Simulation summary

monoclinic Pu3Ga4Al7 (space group C2/m) | r²SCAN | number of electrons in occupied 4p states per Ga atom: 2.1 | Ga 4p-band center vs. E_F (occupied states): -3.38 eV | number of electrons in occupied 3p states per Al atom: 1.9 | Al 3p-band center vs. E_F (occupied states): -3.69 eV
Fe3Pt7 (space group C2/m) | r²SCAN | number of electrons in occupied 3d states per Fe atom: 6.4 | Fe 3d-band center vs. E_F (occupied states): -3.78 eV | number of electrons in occupied 5d states per Pt atom: 9.0 | Pt 5d-band center vs. E_F (occupied states): -3.55 eV
Zr5Bi (space group P-62m) | r²SCAN | number of electrons in occupied 4d states per Zr atom: 3.1 | Zr 4d-band center vs. E_F (occupied states): -1.50 eV | number of electrons in occupied 6s states per Bi atom: 1.6 | Bi 6s-band center vs. E_F (occupied states): -11.89 eV | number of electrons in occupied 6p states per Bi atom: 3.5 | Bi 6p-band center vs. E_F (occupied states): -3.83 eV
C21H14O2S (space group P21) | r2SCAN+rVV10 | number of electrons in occupied 2p states per C atom: 2.7 | occupied C 2p band centre relative to the VBM: -5.10 eV | number of electrons in occupied 1s states per H atom: 0.7 | occupied H 1s band centre relative to the VBM: -5.85 eV | number of electrons in occupied 2p states per O atom: 4.5 | occupied O 2p band centre relative to the VBM: -3.99 eV
cubic Bi3ReO8 (space group I2_13) | r²SCAN | number of electrons in occupied 2p states per O atom: 4.9 | occupied O 2p band centre relative to the VBM: -2.80 eV
orthorhombic LiTl2SrBr5 (space group Cmc2_1) | r2SCAN+rVV10 | number of electrons in occupied 6s states per Tl atom: 2.0 | occupied Tl 6s band centre relative to the VBM: -3.52 eV | number of electrons in occupied 6p states per Tl atom: 0.8 | number of electrons in occupied 4p states per Br atom: 5.6 | occupied Br 4p band centre relative to the VBM: -1.85 eV
pseudobrookite-type cobalt dititanate | r2SCAN+U | number of electrons in occupied 3d states per Co atom: 7.2 | occupied Co 3d band centre relative to the VBM: -2.52 eV | number of electrons in occupied 3d states per Ti atom: 1.9 | occupied Ti 3d band centre relative to the VBM: -4.07 eV | number of electrons in occupied 2p states per O atom: 5.0 | occupied O 2p band centre relative to the VBM: -3.37 eV
orthorhombic caesium auride (space group Cmcm) | r²SCAN | number of electrons in occupied 5p states per Cs atom: 6.0 | occupied Cs 5p band centre relative to the VBM: -9.66 eV | number of electrons in occupied 5d states per Au atom: 9.9 | occupied Au 5d band centre relative to the VBM: -3.23 eV
Rb2U3NpO12 (space group C2/m) | r2SCAN+U | number of electrons in occupied 6d states per Np atom: 1.5 | occupied Np 6d band centre relative to the VBM: -4.17 eV | number of electrons in occupied 5f states per Np atom: 3.6 | occupied Np 5f band centre relative to the VBM: -1.80 eV | number of electrons in occupied 2p states per O atom: 4.5 | occupied O 2p band centre relative to the VBM: -3.06 eV
rhombohedral magnesium silicofluoride (space group R-3) | r²SCAN | number of electrons in occupied 3p states per Si atom: 0.6 | occupied Si 3p band centre relative to the VBM: -4.25 eV | number of electrons in occupied 2p states per F atom: 5.7 | occupied F 2p band centre relative to the VBM: -1.93 eV
tetragonal La2NiIrB2N2 (space group P-4m2) | r²SCAN | number of electrons in occupied 5d states per Ir atom: 7.8 | Ir 5d-band center vs. E_F (occupied states): -3.79 eV | number of electrons in occupied 2p states per B atom: 2.2 | B 2p-band center vs. E_F (occupied states): -4.85 eV | number of electrons in occupied 2p states per N atom: 3.9 | N 2p-band center vs. E_F (occupied states): -4.08 eV
Rb5ClF4 (space group C2/m) | r2SCAN+rVV10 | number of electrons in occupied 4p states per Rb atom: 6.0 | occupied Rb 4p band centre relative to the VBM: -8.07 eV | number of electrons in occupied 3p states per Cl atom: 5.8 | occupied Cl 3p band centre relative to the VBM: -0.40 eV | number of electrons in occupied 2p states per F atom: 5.8 | occupied F 2p band centre relative to the VBM: -0.94 eV
cubic LiRhIn2 (space group Fm-3m) | r²SCAN | number of electrons in occupied 4d states per Rh atom: 8.5 | Rh 4d-band center vs. E_F (occupied states): -2.26 eV | number of electrons in occupied 5s states per In atom: 1.1 | In 5s-band center vs. E_F (occupied states): -6.31 eV | number of electrons in occupied 5p states per In atom: 2.2 | In 5p-band center vs. E_F (occupied states): -3.36 eV
monoclinic Ba3Sr4Ca2 (space group C2/m) | r²SCAN | number of electrons in occupied 5p states per Ba atom: 6.0 | Ba 5p-band center vs. E_F (occupied states): -14.60 eV
In4GaSn4 (space group P2/m) | r²SCAN | number of electrons in occupied 5s states per In atom: 1.2 | In 5s-band center vs. E_F (occupied states): -4.96 eV | number of electrons in occupied 5p states per In atom: 1.8 | In 5p-band center vs. E_F (occupied states): -3.54 eV | number of electrons in occupied 4s states per Ga atom: 1.4 | Ga 4s-band center vs. E_F (occupied states): -5.42 eV
tetragonal La2NiIr3Si4 (space group P-4m2) | r²SCAN | number of electrons in occupied 5d states per Ir atom: 8.1 | Ir 5d-band center vs. E_F (occupied states): -3.25 eV | number of electrons in occupied 3p states per Si atom: 2.8 | Si 3p-band center vs. E_F (occupied states): -3.84 eV